Calculated properties

crystal, space group, theory, magnetic moment [μB/atom]
iron vanadium selenide (Fe₂VSe₄), C2/m, r2SCAN, 0.00
sodium strontium iron hydride (NaSrFeH₆), F4̄3m, r2SCAN, 0.00
iron platinum oxide (FePtO₄), Cmmm, r2SCAN+U, 0.00
francium yttrium copper sulfide (FrYCuS₃), Cmcm, r2SCAN+rVV10, 0.00
Fe3(SO4)4·2H2O, P21/c, r2SCAN+U, 0.00
V₂Ir₃Pt₃ intermetallic, P6̄m2, r2SCAN, 0.09
BaCeO2Cl, P4mm, r2SCAN+U, 0.20
rubidium copper chloride (Rb₂CuCl₄), P4/mmm, r2SCAN+rVV10, 0.00
cesium potassium technetium oxide (Cs₃KTc₂O₈), C2/m, r2SCAN, 0.14
scandium iron boride (ScFe₂B₆), Immm, r2SCAN, 0.00
MnLi₂GeSe₄, Pc, r2SCAN, 0.00
KAmMo2O8, C2/c, r2SCAN, 0.00
potassium tin molybdenum fluoride (KSnMoF₆), P3, r2SCAN+U, 0.00
HfMn6GaSn5, P-6m2, r2SCAN, 0.00
sodium uranium bromide (NaUBr₆), C2, r2SCAN+U, 0.00
sodium lithium manganese oxide (Na₃LiMn₂O₆), C2/m, r2SCAN+U, 0.50